First-principles data

* isolated slab with 8 metal-atom layers built from bulk antipolar Pbca Hf0.5Zr0.5O2 in the (201) orientation, indices defined for lattice constants 10.0, 5.2, 5.1 Å, hafnium and zirconium occupying alternate planes, double-sided adsorption with 3 H2O per side in a 75 Å² cell: LDA on r2SCAN+rVV10 geometries (remark: not checked against measurements) energy relative to the bulk monoclinic (P21/c) phase and free H2O at 0 K 159.8 meV per cation, energy of the crystal that it was cut from relative to the bulk monoclinic (P21/c) phase 26.8 meV per cation